First-principles data

| Formula | Space group | Case | Theory | Remark | Defect formation enthalpy ΔH_f [eV] |
|---|---|---|---|---|---|
| VNi₁₄Ge | P4/mmm | neutral O in an interstitial position (Oᵢ), 32-atom cell, from the pure elements | BLYP | doubtful: it includes the strain energy of another functional's geometry | 0.88 |
| BaNi₂Ga₂ | Cmcm | neutral Ba vacancy (V_Ba), 30-atom cell, from the pure elements | MACE-MPA-0 (machine-learned potential) | doubtful: it relaxed to a cell whose proportions differ from the given one's by over 8% | 2.52 |
| Mg₄AlNbO₈ | F4̄3m | neutral Nb vacancy (V_Nb), 56-atom cell, from the pure elements | rev-vdW-DF2 | doubtful: it includes the strain energy of another functional's geometry | 17.43 |
| CdHg2S2Se | C2 | neutral S vacancy, 24-atom cell, from the pure elements | HSE06+D3(BJ) | doubtful: it includes the strain energy of another functional's geometry | 1.89 |
| VHf₂NbO₈ | Cmm2 | neutral Hf vacancy (Vac_Hf) (site 2 of 2), 24-atom cell, from the pure elements | DFT-r2SCAN | doubtful: it includes the strain energy of another functional's geometry | 8.88 |
| Ba₄PtAg₂ | P1̄ | neutral Ag-on-Pt antisite (Ag_Pt), 35-atom cell, from the pure elements | DFT-PBEsol | - | 1.43 |
| Ir₂ZnAl | P4/mmm | neutral Ir vacancy (V_Ir), 32-atom cell, from the pure elements | DFT-PBEsol | - | 1.65 |
| BaSn2Te3 | Pmc21 | neutral Te interstitial, 24-atom cell, from the pure elements | MS1 | doubtful: it includes the strain energy of another functional's geometry | 0.86 |
| PtSnS | Pca2₁ | neutral Pt vacancy (V_Pt), 24-atom cell, from the pure elements | r2SCAN+SOC | doubtful: it includes the strain energy of another functional's geometry | 2.97 |
| Zr₃TaSe₇Te | Cm | neutral native Zr interstitial (Zrᵢ), 36-atom cell, from the pure elements | PET-OMat-S (machine-learned potential) | doubtful: it includes the strain energy of another functional's geometry | -1.53 |
| TaRuPt₂ | P4/mmm | neutral O in an interstitial position (Oᵢ), 32-atom cell, from the pure elements | DFT-HSE06 | doubtful: it includes the strain energy of another functional's geometry | 1.11 |
| In₂Ga₂PAs₃ | Fmm2 | neutral native In interstitial (Inᵢ), 32-atom cell, from the pure elements | DFT-HSE06 | doubtful: it includes the strain energy of another functional's geometry | 4.08 |
| Ti₂ZnAl₃ | P6₃/mmc | neutral Al-on-Zn antisite (Al_Zn), 36-atom cell, from the pure elements | MACE-MPA-0 (machine-learned potential) | - | -0.05 |
| InGa₅Sb₆ | P3m1 | neutral Sb vacancy (V_Sb) (site 1 of 6), 36-atom cell, from the pure elements | BLYP | doubtful: it includes the strain energy of another functional's geometry | 1.59 |
| MnBiS₂Cl | Pnma | neutral Cl vacancy (V_Cl), 40-atom cell, from the pure elements | DFT-PBEsol | not the ground state | 2.90 |
| MgPtAl | Pnma | neutral native Al interstitial (Alᵢ), 24-atom cell, from the pure elements | DFT-PBEsol | - | 1.77 |
| Ba₄NiO₆ | R3̄c | neutral Li in an interstitial position (Liᵢ), 44-atom cell, from the pure elements | DFT-PBEsol | - | -0.49 |
| Mg₃Y₃IrAgCu | P3 | neutral C in an interstitial position (Cᵢ), 27-atom cell, from the pure elements | rMS-RPBEl | doubtful: it includes the strain energy of another functional's geometry | 0.71 |
| Ba₂MgAl₃Ge₄ | P4̄m2 | neutral Ge vacancy (V_Ge) (site 3 of 3), 30-atom cell, from the pure elements | DFT-PBEsol | - | 1.98 |
| Y₄S₃O₄ | Amm2 | neutral Y vacancy (V_Y) (site 1 of 3), 33-atom cell, from the pure elements | DFT-PBEsol | doubtful | 11.87 |
| IrPt₂CuAl₈ | C222 | neutral Al vacancy (V_Al) (next to 11 Al, 1 Cu, 1 Ir and 2 Pt), 36-atom cell, from the pure elements | DFT-PBEsol | - | 1.67 |
| Ba₂GaAl₄Si₃ | P4̄m2 | neutral Ga-on-Si antisite (Ga_Si) (4-fold site), 40-atom cell, from the pure elements | DFT-HSE06 | doubtful: it includes the strain energy of another functional's geometry | -0.47 |
| ZrMnGa₅ | P4/mmm | neutral Mn vacancy (V_Mn), 28-atom cell, from the pure elements | DFT-r2SCAN | - | 0.17 |
| Cs2Li3GaO4 | Ibam | neutral Ga-on-Li antisite (site 1 of 2), 40-atom cell, from the pure elements | PBEsol+D3(BJ) | doubtful: it includes the strain energy of another functional's geometry | 3.70 |